First-principles data

Formula & Symmetry & Method & Remark & ΔE vs. P$\bar{6}$2m order [meV per atom] \\
\hline
Ag$_{3}$Ca$_{3}$As$_{2}$P & No. 190 & HSEsol & doubtful: it includes the strain energy of another functional's geometry & -5.500 \\